When LiTi2S4 (space group P-3m1) is calculated with r²SCAN, the formation energy is -1.58 eV/atom.
When BiB2O3F3 (space group Cm) is calculated with HSE, the formation energy is -2.42 eV/atom.
As measured, V2O3 (R-3c) has a formation enthalpy of -1238 kJ/mol (298 K). When divanadium trioxide (space group P21/m) is calculated with r2SCAN+U, the formation energy is -2.34 eV/atom.
When Li2MnF4 (space group P21/c) is calculated with r2SCAN+U, the formation energy is -3.05 eV/atom.
When LiNb3O6 (space group Immm) is calculated with r²SCAN, the formation energy is -2.70 eV/atom.
When BiAuS2 (space group R-3m) is calculated with r²SCAN, the formation energy is -0.08 eV/atom.
We ran r2SCAN+rVV10 on LiCdP (space group P63mc) and found that its formation energy is -0.49 eV/atom.
When Pb2MnNbO6 (space group P21/c) is calculated with r2SCAN+rVV10, the formation energy is -2.11 eV/atom.